Calculated properties

Crystal  Symmetry  Method  Result
Ta$_{3}$RuRh$_{2}$  Imma, no. 74  r2SCAN  Im ε$_{inter}$ at ħω = 0.5 eV 95; Im ε$_{inter}$ at ħω = 0.75 eV 39; Im ε$_{inter}$ at ħω = 1 eV 20; Im ε$_{inter}$ at ħω = 1.25 eV 17; Im ε$_{inter}$ at ħω = 1.5 eV 17; Im ε$_{inter}$ at ħω = 2 eV 22
Y6Ge2BiSe3  C2/m  r2SCAN+rVV10  Im ε$_{inter}$ at ħω = 3 eV 9.4; Im ε$_{inter}$ at ħω = 5 eV 8.3